First-principles data

Crystal & Space group & System & Functional & Result \\
\hline
Al5PdTb & P4/mmm, tetragonal & - & PBEsol & ρ 5.330 g/cm3; ⟨dNN⟩ 2.662 Å; unit cell dimension a 4.273 Å; cell length c 6.828 Å; average distance from the Tb site to its 12 nearest neighbors 2.969 Å \\
ordered Ga0.75Al0.25Se0.75S0.25 & P3m1, trigonal & +1.5% (0001) biaxial strain & r2SCAN+D3(BJ) & E_strain 4.103 meV/atom; mean in-plane stress σ∥ (positive = tensile) 1.852 GPa \\